Calculated properties

At the optB88-vdW//rev-vdW-DF2 level, Si2H6 adsorbed on the (10-15) face of ruthenium with an existing adlayer of 1.8 acac/nm² (1.69 nm² cell, acac: acetylacetonate) (remark: the same calculation in rev-vdW-DF2 missed its lab check on clean surfaces; an adsorbed state may be short-lived; only a state on top of the layer, and a chemisorbed one may have been missed; it may split as it lands) shows an adsorption energy (negative if bound) of -0.47 eV.

According to r2SCAN + Landauer transport, Ta at the Σ9 (221)[1-10] symmetric tilt grain boundary in fcc Ir (substituting for Ir, 4.51 solute atoms per nm²) (remark: this method missed its lab check on pure metals' clean boundaries; may not be converged) has a specific resistance added to the clean boundary's of 0.288 fΩ m², a specific resistance of 0.922 fΩ m², a mean electron reflection probability of 64.3 % and a Landauer conductance per area of 0.6974 ×10¹⁵ S/m².

According to HSE06 hybrid DFT, tetragonal (P42/nmc) HfO2 with Al on 12.5% of the cation sites and Mo on 6.25% of the cation sites (stress-free, one quasi-random Hf26Al4Mo2O64 cell) (remark: not checked against measurements; the tetragonal cell is distorted, and is tetragonal only on average) has a shortest edge of the pseudocubic cell of 5.015 Å, a middle edge of the pseudocubic cell of 5.044 Å and a longest edge of the pseudocubic cell of 5.221 Å.

According to r2SCAN+rVV10, polar orthorhombic (Pca21) Hf0.5Zr0.5O2 with Tm on 12.5% of the cation sites and compensating vacancies on 3.12% of the O sites (stress-free, one quasi-random Hf14Zr14Tm4O62 cell, uniform polarization reversal with the polar and spacer layers swapping roles) (remark: not checked against measurements) has a switching barrier of 39.9 meV per formula unit, an energy of the reversed state relative to the start, with the dopants left in place of 38.3 meV per formula unit and a spontaneous polarization (half the charge switched along c) of 40.9 μC/cm².

At the LAK on r2SCAN geometries level, an In atom (bonded to 6 O; 3.24 Å from the defect) at interstitial H (charge -1; as H on metal; nearest metals In at 1.8 Å, Zn at 2.2 Å, In at 2.8 Å, In at 3.2 Å and In at 3.2 Å) in amorphous In-Ga-Zn oxide (In:Ga:Zn = 10:1:1) (remark: such values missed their lab check, which had only other elements; a learned potential made the glass; usually not the lowest form at this charge; includes a lasting rearrangement of the glass) shows a quadrupole coupling C_Q of ¹¹⁵In of 208 MHz.

According to HSE06 on r2SCAN geometries, a Ga atom (bonded to 4 O; 3.89 Å from the defect) at an O vacancy holding one H (charge -1; as H on metal; the missing O was bonded to 2 Ga and 1 Zn; nearest metals Ga at 1.6 Å, Ga at 1.6 Å, Zn at 2.3 Å, Ga at 2.9 Å and Ga at 3.1 Å) in amorphous Ga-Zn oxide (Ga:Zn = 5:1) (remark: such values missed their lab check; a learned potential made the glass; metals trap two of the electrons) has a quadrupole coupling C_Q of ⁷¹Ga of -10.2 MHz.

According to r2SCAN+rVV10, a surface Pt atom (bonded to 9 Pt, and to Si of the adsorbate; 0.1 Å above the adsorbate-free surface's top heavy atom; one of 2 alike) beside the adsorbed product of the step SiH2Cl* → SiH2* + Cl* (earlier: SiH2Cl2 dissociates at its bond to Cl) on bare Pt(111) (coverage 0.94 per nm²) (remark: the program warned about the relaxation's electronic state; the product may have lower forms) has a shortest bond length Pt-Pt of 2.70 Å, a longest bond length Pt-Pt of 2.90 Å and a bond length Pt-Si (to the adsorbate) of 2.31 Å.

According to G0W0@ωB97X-D3(BJ)//ωB97X-D3(BJ), gaseous SiMe(OH)3 (name: trihydroxy(methyl)silane) has a binding energy of occupied level 1 (counted from the highest, with levels of like energy grouped) of 11.6 eV, a binding energy of occupied level 2 (counted from the highest, with levels of like energy grouped) of 12.0 eV, a binding energy of occupied level 3 (counted from the highest, with levels of like energy grouped) of 12.5 eV, a binding energy of occupied level 4 (counted from the highest, with levels of like energy grouped) of 13.1 eV, a binding energy of occupied level 5 (counted from the highest, with levels of like energy grouped) of 13.6 eV and a binding energy of occupied level 6 (counted from the highest, with levels of like energy grouped) of 14.1 eV.

At the DD-PBE0 on HSE06 geometries level, S on O's site next to Sr on Hf's site in monoclinic HfO2 in P21/c (charge -1, spin 1/2, on the O site with 3 Hf at a mean 2.08 Å, about C1 symmetry, nucleus: Hf with 7 O at 2.06 to 2.25 Å and 1 S at 2.73 Å, 2.73 Å from the atom with the most spin) (remark: this charge is never the stable one; the isotropic part lacks core polarization) shows an isotropic ¹⁷⁷Hf hyperfine coupling a of -11.0 MHz and an axial ¹⁷⁷Hf hyperfine coupling b (A∥ = a + 2b) of 0.31 MHz.

At the ωB97M(2) with measured sublimation enthalpies level, the reaction RhCp(CO)2(g) + 29/2 O3(g) → Rh(s) + 7 CO2(g) + 29/2 O2(g) + 5/2 H2O(g) (remark: the same calculation in ωB97M-V missed its lab check) shows a reaction enthalpy at 298 K of -59.26 eV.

According to r2SCAN meta-GGA, wurtzite AlN co-doped with Zn (8.33% of cation sites) and Zr (8.33% of cation sites) ((0001) film at -1% biaxial strain, one quasi-random Al40Zn4Zr4N48 cell, uniform polarization reversal through the layered hexagonal structure) (remark: not checked against measurements) has a switching barrier of 431.2 meV per formula unit, an energy of the reversed state relative to the start, with the dopants left in place of 2.6 meV per formula unit and a spontaneous polarization (half the charge switched along c) of 130.2 μC/cm².

At the optB86b-vdW level, a van der Waals heterobilayer of PtS2 on GaS, antiparallel, sliding AbbA BaC → AbbA CbA (sites lettered from the bottom, anions in capitals, strained to a common lattice) (remark: not checked against measurements; this method probably binds layers somewhat too strongly) shows an interlayer binding energy (in AbbA CbA stacking) of 20.79 meV/Å², a sliding barrier (out of AbbA CbA stacking) of 21.11 meV per unit cell, a sliding barrier per area (out of AbbA CbA stacking) of 1.916 meV/Å² and a sliding barrier (out of AbbA BaC stacking) of 12.52 meV per unit cell.

According to RPBE on r2SCAN geometries, In on Zr's site in ZrB2 in P6/mmm (rich limits set by the pure elements or spontaneous vacancies, ignoring other compounds) (remark: not checked against measurements; may not be converged with the cell's size) has a solution energy (Zr-rich, In from bulk In) of 5.67 eV and a solution energy (B-rich, In from bulk In) of 2.68 eV.

According to HSE06 hybrid DFT, an added O atom (bonded to 1 O at 1.45 Å and 1 Al at 1.81 Å with an angle of 96°; 4.1 Å into the amorphous Al2O3 from the interface) at interstitial O (charge 0; 4.1 Å into the amorphous Al2O3 from the interface) in a stack of o-Hf0.5Zr0.5O2(100) on a-Al2O3 (remark: one small model of the interface; the alloy is an ordered stand-in; a lower structure may be missing) has an intrinsic-atomic-orbital (IAO) charge of O (ground state) of -0.48 e.

At the DD-PBE0 on HSE06 geometries level, the Mg_C–Sn_C center in cubic diamond (carbon) (charge +1, spin 1/2, about Cs symmetry, nucleus: C with 4 C at 1.52 to 1.55 Å, 4.76 Å from the atom with the most spin, mean of 2 alike) shows an isotropic ¹³C hyperfine coupling a of 5.96 MHz, an axial ¹³C hyperfine coupling b (A∥ = a + 2b) of 1.82 MHz and a net spin on the atom (in its Voronoi cell) of 0.012 electrons.

At the rev-vdW-DF2 level, the band of the rock of CH2 bonded to C and N (mixed with the rock of CH3 bonded to C; the higher in wavenumber of 2 such; one mode per cell) at the reacting site after the step O-SiMe3* + SiH2(NEt2)2 → O-SiH2(NEt2)* + SiMe3(NEt2) (earlier: SiMe3(NMe2) binds at O-H and loses NMe2 as HNMe2) on Q³ α-cristobalite SiO2(101) surface (4.9 SiOH nm⁻²) (1.6 nm² cell) (remark: not checked against measurements; the product may have lower forms) shows an infrared intensity (per cell, field normal to the surface) of 5.5 km/mol.

According to r2SCAN meta-GGA, Ce-substituted Pca2₁ HfO2, 12.5% of cation sites (clamped to the polar phase's (111) plane at +2% biaxial strain, in its own lowest orientation, one quasi-random Hf28Ce4O64 cell) (remark: not checked against measurements) has a shortest edge of the pseudocubic cell of 5.130 Å, a middle edge of the pseudocubic cell of 5.155 Å and a longest edge of the pseudocubic cell of 5.337 Å.

According to ωB97M-V/SMD//B3LYP-D4, the oxidation by aqueous ClO⁻ of the Si-Si bond at a (100)-like Si(OH)F-Si edge site of the H-terminated Si10 cage model of silicon (3 further explicit waters, etchant at 1 mol/L, multistep oxidation) (remark: this method missed its lab check) has a Gibbs energy of the reactant complex relative to the separated reactants (25 °C) of 8.7 kJ/mol, a Gibbs energy of the intermediate relative to the separated reactants (adduct, 25 °C) of -1.2 kJ/mol, a Gibbs energy of the second transition state relative to the separated reactants (Si-O forms, Si-Si breaks and O-Cl breaks, 25 °C) of 15.5 kJ/mol and a Gibbs energy of the product complex relative to the separated reactants (25 °C) of -479.7 kJ/mol.

At the r2SCAN meta-GGA level, an Ir atom dissolved interstitially in amorphous Ga2O3 (mean over cells' lowest sites) (remark: not checked against measurements; a learned potential made the glass) shows a transition level above valence band (+3/+1) of 1.54 eV.

According to r2SCAN meta-GGA, a Ga atom (bonded to 5 O; 2.73 Å from the defect) at interstitial H (charge -1; as a hydroxyl; nearest metals Zn at 2.2 Å, Zn at 2.5 Å, Ga at 2.5 Å, Ga at 2.7 Å and Ga at 2.7 Å) in amorphous Ga-Zn-O with Ga:Zn = 2:1 (remark: such values missed their lab check; a learned potential made the glass; the structure isn't a minimum in HSE06; metals trap two of the electrons; includes a lasting rearrangement of the glass) has a quadrupole coupling C_Q of ⁷¹Ga of -17.3 MHz and a field-gradient asymmetry η of 0.55.

According to TASK, a vacant oxygen site near the boundary between amorphous SiO2 and the (-201) face of β-phase Ga2O3 (3.8 Å into the β-Ga2O3 from interface 2, at a site bonded to 3 Ga) (remark: one site in one model; a metastable level in HSE06; the same calculation in HSE06 missed its lab check) has a transition level above valence band of β-Ga2O3 (+2/+1) of 2.42 eV and a transition level above valence band of β-Ga2O3 (+1/0) of 1.64 eV.

According to optB88-vdW//rev-vdW-DF2, AlH(CH3)Cl* → AlH(CH3)* + Cl* on the Al-terminated NiAl(100) surface (remark: the same calculation in rev-vdW-DF2 missed its lab check) has an activation barrier from the adsorbed reactant of 0.17 eV and an energy of the transition state relative to the gas-phase reactant of -2.39 eV.

According to DFT (PBEsol), diffusion of the interstitial F in bulk fluorite NiSi2 (remark: not checked against measurements) has a migration barrier of 1.16 eV.

At the LAK on r2SCAN geometries level, an O atom (bonded to 2 In and 2 Zn; 2.97 Å from the defect) at an O vacancy with one H 4.0 Å away (charge +1; as H on metal; the missing O was bonded to 1 In and 2 Zn; the metals nearest to the vacant site are Zn at 1.8 Å, In at 2.2 Å, Zn at 2.3 Å, In at 2.8 Å and Ga at 3.1 Å) in amorphous InGaZnO4 (cooled at 270 K/ps) (remark: such values missed their lab check; a learned potential made the glass; includes a lasting rearrangement of the glass) shows a quadrupole coupling C_Q of ¹⁷O of 1.84 MHz.